trigonal Al2AsBP2(11-20) surface in P3m1, 3.7 Å film / TM / electron affinity (EA) 3.9 eV
monoclinic Cd4HgSeTe4(010) surface in Cm, 9.1 Å film / r2SCAN meta-GGA / electron affinity (EA) 3.9 eV
trigonal CdCl6CsSc(11-20) surface in P312, 10.0 Å film / r2SCAN meta-GGA / electron affinity (EA) 3.9 eV
ClSbSe, I atom occupying a Cl lattice site (I_Cl) in a sheet, 1 in 12 / r²SCAN+D3(BJ) (remark: doubtful) / electron affinity (EA) 4.4 eV
Mo2STe3, sheet / SOGGA (remark: doubtful) / electron affinity (EA) 4.2 eV
monoclinic HgPoSe2 in C2/m, two-dimensional structure, 4 layers / rVV10 / electron affinity (EA) 4.8 eV
rhombohedral KCaBr3 (potassium calcium bromide) in R-3, (10-11) facet, 12.5 Å film / r2SCAN meta-GGA / electron affinity (EA) 1.6 eV
MoO2Cl2 (dichlorodioxomolybdenum(VI)), N atom occupying an O lattice site (N_O) (site 2 of 2) in a sheet, 12.5% N / HSE06 hybrid DFT / electron affinity (EA) 7.3 eV
monoclinic AsSe2 in C2/m, two-dimensional structure, 1 layer / HISS+SOC / electron affinity (EA) 3.9 eV
orthorhombic Mg2O3Zn(100) surface in Cmc2_1, 9.8 Å film / TASK / electron affinity (EA) 0.9 eV
tetragonal PH4Br (phosphonium bromide) in P4/nmm, two-dimensional structure, 2 layers / r²SCAN+D3(BJ) / electron affinity (EA) 3.3 eV
rhombohedral PSr2(11-20) surface in R-3m, 8.9 Å film / r2SCAN meta-GGA / electron affinity (EA) 2.4 eV
orthorhombic BiCaNa3Sb2Sr2(010) surface in Amm2, 13.9 Å film / HSE06 hybrid DFT / electron affinity (EA) 2.1 eV
monoclinic CdS2Te3Zn4(010) surface in Cm, 6.2 Å film / DFT (PBEsol) / electron affinity (EA) 3.7 eV
rhombohedral As2HfMg(11-20) surface in R-3m, 7.6 Å film / r²SCAN+D3(BJ) / electron affinity (EA) 4.1 eV
cubic HLaO(110) surface in F-43m, 6.0 Å film / r²SCAN+rVV10 / electron affinity (EA) 1.1 eV
MgZn2WN4 in I-42m, (100) surface, 4.7 Å film / HISS / electron affinity (EA) 4.8 eV
rhombohedral BGa4P5(11-20) surface in R3m, 5.6 Å film / DFT (PBEsol) / electron affinity (EA) 4.9 eV
tetragonal Ba2HfO4(001) surface in I4/mmm, 6.7 Å film / revTPSS / electron affinity (EA) 0.8 eV
monoclinic Ga4SSe3 in C2/m, two-dimensional structure, 2 layers / HISS+SOC / electron affinity (EA) 3.6 eV
monoclinic HfS8V2Zr in C2/m, two-dimensional structure, 1 layer / HSE06+D3(BJ) (remark: doubtful) / electron affinity (EA) 6.0 eV
rhombohedral As2AuCs3K2(11-20) surface in R-3m, 6.0 Å film / HSE06 hybrid DFT (remark: doubtful: the result may have an error that comes from the set-up or the analysis) / electron affinity (EA) 1.2 eV
tetragonal AlCu2InTe4(100) surface in I-4, 9.1 Å film / r²SCAN+D4 / electron affinity (EA) 3.8 eV
monoclinic O4TiW(001) surface in P2_1, 15.2 Å film / r2SCAN meta-GGA / electron affinity (EA) 5.9 eV
dilithium tungstate(IV), (001) facet, 12.5 Å film / vdW-DF-C09 / electron affinity (EA) 3.3 eV
monoclinic Cl2I4Rb2Zr(001) surface in C2/m, 19.2 Å film / MS0 / electron affinity (EA) 3.4 eV
orthorhombic AlAs3BGa(100) surface in Imm2, 7.5 Å film / HSE06 hybrid DFT / electron affinity (EA) 4.3 eV
ReSTe in P-1, sheet, 2 layers / HSE06+D3 / electron affinity (EA) 3.9 eV
InGa4NAs4 in R3m, (11-20) surface, 7.8 Å film / r²SCAN+D3(BJ) / electron affinity (EA) 4.1 eV
monoclinic PtS8Sn3 in P2/m, two-dimensional structure, 2 layers / rev-vdW-DF2 / electron affinity (EA) 5.1 eV
rhombohedral CdPb3S2Se2(10-10) surface in R-3m, 6.0 Å film / DFT-LDA / electron affinity (EA) 4.7 eV
orthorhombic P2S3 (diphosphorus trisulfide) in Pmn2_1, two-dimensional structure, 3 layers / HSE06+D3 / electron affinity (EA) 3.3 eV